crystal & case & functional & remark & energy relative to the polar Pca21 film [meV per formula unit] \\
\hline
Ti-substituted ZrO$_2$ (monoclinic, P21/c) with a Ti cation fraction of 6.25% & clamped to the polar phase's (001) plane at -3% biaxial strain, in its own lowest orientation, one quasi-random Zr30Ti2O64 cell & HSE06 on r2SCAN+rVV10 geometries & not checked against measurements & -55.7 \\
polar Pca2₁ orthorhombic ZrO$_2$ & clamped to the polar phase's (001) plane at +2% biaxial strain, in its own lowest orientation & PBEsol & not checked against measurements & -10.3 \\